{"formula": "VTa3N4O4", "sg": "Cm, No. 8", "xc": "CHGNet 0.3.0 (machine-learned potential)", "remark": "without LO-TO splitting", "highest phonon wavenumber at q = 0 (without LO–TO splitting) [cm⁻¹]": 959}
{"formula": "Al3Sc2YN6", "sg": "C2/m, No. 12", "case": "under biaxial strain of +1% in the (001) plane", "xc": "GGA-PBEsol", "remark": "without LO-TO splitting", "highest phonon wavenumber at q = 0 (without LO–TO splitting) [cm⁻¹]": 685}
{"formula": "Cd2Hf", "sg": "P6_3/mmc, No. 194", "xc": "SevenNet-l3i5 (machine-learned potential)", "remark": "without LO-TO splitting", "highest phonon wavenumber at q = 0 (without LO–TO splitting) [cm⁻¹]": 247}
{"formula": "CaAg2H2Cl2", "sg": "P4/mmm, No. 123", "xc": "PBE+D4", "remark": "without LO-TO splitting", "highest phonon wavenumber at q = 0 (without LO–TO splitting) [cm⁻¹]": 1658}
{"formula": "TlLuPI", "sg": "R3m, No. 160", "case": "-3.6% equibiaxial strain in (0001), other strain components zero", "xc": "PBE+D3(BJ)", "remark": "without LO-TO splitting", "highest phonon wavenumber at q = 0 (without LO–TO splitting) [cm⁻¹]": 285}
{"formula": "NbVMn2O6", "sg": "R3, No. 146", "xc": "MACE-MPA-0 (machine-learned potential)", "remark": "not the ground state; without LO-TO splitting", "highest phonon wavenumber at q = 0 (without LO–TO splitting) [cm⁻¹]": 706}
{"formula": "Mn2ScLiO4", "sg": "P4/mmm, No. 123", "xc": "SevenNet-l3i5 (machine-learned potential)", "remark": "not the ground state; without LO-TO splitting", "highest phonon wavenumber at q = 0 (without LO–TO splitting) [cm⁻¹]": 570}
{"formula": "GeSi2", "sg": "C2/m, No. 12", "case": "under biaxial strain of -3% in the (001) plane", "xc": "GFN1-xTB (tight binding)", "remark": "without LO-TO splitting", "highest phonon wavenumber at q = 0 (without LO–TO splitting) [cm⁻¹]": 467}
{"formula": "ordered Ga0.5Al0.5Bi", "sg": "P-4m2, No. 115", "case": "-1% [001] uniaxial strain", "xc": "GGA-PBE", "remark": "doubtful; without LO-TO splitting", "highest phonon wavenumber at q = 0 (without LO–TO splitting) [cm⁻¹]": 272}
{"formula": "PNbSe4", "sg": "Cmmm", "xc": "PET-MAD-S 1.6 (machine-learned potential)", "remark": "without LO-TO splitting", "highest phonon wavenumber at q = 0 (without LO–TO splitting) [cm⁻¹]": 280}
{"formula": "MoAs", "sg": "I4_1md, No. 109", "xc": "rev-vdW-DF2", "remark": "without LO-TO splitting", "highest phonon wavenumber at q = 0 (without LO–TO splitting) [cm⁻¹]": 279}
{"formula": "CuMgSrAs2", "sg": "P3m1, No. 156", "xc": "MACE-MPA-0 (machine-learned potential)", "remark": "without LO-TO splitting", "highest phonon wavenumber at q = 0 (without LO–TO splitting) [cm⁻¹]": 268}
{"formula": "SnMgNa2", "sg": "P6_3/mmc, No. 194", "case": "under biaxial strain of -3% in the (0001) plane", "xc": "GGA-PBEsol", "remark": "without LO-TO splitting", "highest phonon wavenumber at q = 0 (without LO–TO splitting) [cm⁻¹]": 240}
{"formula": "ordered Ga0.5Al0.5As", "sg": "P3m1, No. 156", "case": "under biaxial strain of +2% in the (0001) plane", "xc": "AM05", "remark": "without LO-TO splitting", "highest phonon wavenumber at q = 0 (without LO–TO splitting) [cm⁻¹]": 345}
{"formula": "PtPb3S8", "sg": "R-3m, No. 166", "xc": "GGA-PBE", "remark": "without LO-TO splitting", "highest phonon wavenumber at q = 0 (without LO–TO splitting) [cm⁻¹]": 322}
{"formula": "ordered In0.5Ga0.5P0.5As0.5", "sg": "R3m, No. 160", "case": "+1.5% equibiaxial strain in (0001), other strain components zero", "xc": "GFN1-xTB (tight binding)", "remark": "without LO-TO splitting", "highest phonon wavenumber at q = 0 (without LO–TO splitting) [cm⁻¹]": 308}